Task: estimate the r2SCAN result for ML NbOCl2 (structure type: NbOI2) (at +2% strain along the metal-oxygen chain axis with the other axis held, in a form with no polar shift, on the polar form's lattice) (remark: not checked against measurements).
Answer: energy relative to the polar form 199.83 meV per 8-atom cell